Within DFT (LDA), InBP2 (space group P-4m2) (remark: without LO-TO splitting) is found to have a top zone-centre optical mode of 650 cm-1.
Within DFT (PBE), LiPSe2 (space group P4/mmm) (remark: without LO-TO splitting) is found to have a top zone-centre optical mode of 348 cm-1.
ZnSiN2 (space group P3m1) (-0.5% uniaxial strain along [0001]) was studied in PET-OMAD-S (machine-learned potential) (remark: without LO-TO splitting), where its top zone-centre optical mode equals 1018 cm-1.
Pt3Hg (space group Pm-3m) ((111) biaxial strain, ε = -0.8%) was studied in DFT (PBEsol) (remark: without LO-TO splitting), where its top zone-centre optical mode equals 180 cm-1.